First-principles data

hexagonal Cs₆S₄Si (P6₃mc), wavelength: 633, thickness: 10; PBEsol; colour coordinate b* -4; C* 6; fraction of incident solar radiation absorbed by a flat surface 83 %; visible light transmission (VLT) at 10 nm film thickness 87 %; energy width of the hyperbolic regime 0.00 eV; polarised reflectance contrast ΔR at 633 nm 2 points
hexagonal PdTe, wavelength: 633, thickness: 10; PBEsol; colour coordinate b* 14; C* 15; fraction of incident solar radiation absorbed by a flat surface 26 %; visible light transmission (VLT) at 10 nm film thickness 35 %; energy width of the hyperbolic regime 0.00 eV; polarised reflectance contrast ΔR at 633 nm 10 points
CaNi2Ge2 (I4/mmm), wavelength: 633, thickness: 10; PBEsol; colour coordinate b* -2; C* 3; fraction of incident solar radiation absorbed by a flat surface 41 %; visible light transmission (VLT) at 10 nm film thickness 41 %; energy width of the hyperbolic regime 0.00 eV; polarised reflectance contrast ΔR at 633 nm 15 points
tetragonal Al₂WZn (I4/mmm), wavelength: 633, thickness: 10; r2SCAN; colour coordinate b* -6; C* 6; fraction of incident solar radiation absorbed by a flat surface 55 %; visible light transmission (VLT) at 10 nm film thickness 21 %; energy width of the hyperbolic regime 0.00 eV; polarised reflectance contrast ΔR at 633 nm 9 points
Y4CoCu3 (Pm), wavelength: 555, thickness: 200; r2SCAN; colour coordinate b* 6; C* 6; fraction of incident solar radiation absorbed by a flat surface 39 %; visible light transmission (VLT) at 200 nm film thickness 0.00 %; energy width of the hyperbolic regime 0.00 eV; polarised reflectance contrast ΔR at 555 nm 13 points
hexagonal SnYZn (P6₃/mmc), wavelength: 633, thickness: 10; r²SCAN+rVV10; colour coordinate b* 1; C* 5; fraction of incident solar radiation absorbed by a flat surface 48 %; visible light transmission (VLT) at 10 nm film thickness 21 %; energy width of the hyperbolic regime 0.02 eV; polarised reflectance contrast ΔR at 633 nm 9 points
tetragonal MnZn₅Zr₆ (P4/mmm), wavelength: 555, thickness: 200; r2SCAN; colour coordinate b* 1; C* 1; fraction of incident solar radiation absorbed by a flat surface 45 %; visible light transmission (VLT) at 200 nm film thickness 0.00 %; energy width of the hyperbolic regime 0.00 eV; polarised reflectance contrast ΔR at 555 nm 1 points
trigonal BaGe₂In₂ (P-3m1), wavelength: 555, thickness: 200; PBEsol; colour coordinate b* -1; C* 4; fraction of incident solar radiation absorbed by a flat surface 47 %; visible light transmission (VLT) at 200 nm film thickness 0.00 %; energy width of the hyperbolic regime 0.00 eV; polarised reflectance contrast ΔR at 555 nm 10 points
Ti2AlSi3 (Amm2), wavelength: 300, thickness: 10; PBEsol; colour coordinate b* 0.0; C* 0.0; fraction of incident solar radiation absorbed by a flat surface 46 %; visible light transmission (VLT) at 10 nm film thickness 19 %; energy width of the hyperbolic regime 0.00 eV; polarised reflectance contrast ΔR at 300 nm 6 points
orthorhombic CrIrO₄ (Cmmm), wavelength: 633, thickness: 10; r2SCAN; colour coordinate b* -16; C* 18; fraction of incident solar radiation absorbed by a flat surface 68 %; visible light transmission (VLT) at 10 nm film thickness 76 %; energy width of the hyperbolic regime 0.00 eV; polarised reflectance contrast ΔR at 633 nm 10 points
trigonal BiPt₂Te₃ (P-3m1), wavelength: 633, thickness: 10; r²SCAN+rVV10; colour coordinate b* -1; C* 1; fraction of incident solar radiation absorbed by a flat surface 36 %; visible light transmission (VLT) at 10 nm film thickness 21 %; energy width of the hyperbolic regime 0.00 eV; polarised reflectance contrast ΔR at 633 nm 3 points
NaCd2 (P6/mmm), wavelength: 633, thickness: 10; PBEsol; colour coordinate b* -1; C* 1; fraction of incident solar radiation absorbed by a flat surface 22 %; visible light transmission (VLT) at 10 nm film thickness 20 %; energy width of the hyperbolic regime 0.00 eV; polarised reflectance contrast ΔR at 633 nm 2 points
tetragonal ordered ScIn₀.₇₅Al₀.₂₅ (P4/mmm), wavelength: 1064, thickness: 10; r2SCAN; colour coordinate b* 1; C* 1; fraction of incident solar radiation absorbed by a flat surface 47 %; visible light transmission (VLT) at 10 nm film thickness 26 %; energy width of the hyperbolic regime 0.00 eV; polarised reflectance contrast ΔR at 1064 nm 7 points
rhombohedral Fe₇Mn₆ (R-3m), wavelength: 633, thickness: 10; r2SCAN; colour coordinate b* 4; C* 4; fraction of incident solar radiation absorbed by a flat surface 39 %; visible light transmission (VLT) at 10 nm film thickness 19 %; energy width of the hyperbolic regime 0.00 eV; polarised reflectance contrast ΔR at 633 nm 5 points
tetragonal HfNTa (P4/nmm), wavelength: 555, thickness: 200; PBEsol; colour coordinate b* 13; C* 13; fraction of incident solar radiation absorbed by a flat surface 39 %; visible light transmission (VLT) at 200 nm film thickness 0.00 %; energy width of the hyperbolic regime 0.00 eV; polarised reflectance contrast ΔR at 555 nm 5 points
tetragonal O₂Sc₂Sr (I4/mmm), wavelength: 1550, thickness: 10; PBEsol; colour coordinate b* 9; C* 10; fraction of incident solar radiation absorbed by a flat surface 58 %; visible light transmission (VLT) at 10 nm film thickness 68 %; energy width of the hyperbolic regime 0.00 eV; polarised reflectance contrast ΔR at 1550 nm 32 points